DFT results

According to HISS, orthorhombic FeSnPb in Ima2, No. 46 (AFM stacking of FM (001) layers) has a computed E$_{g}$ of 0.00 eV.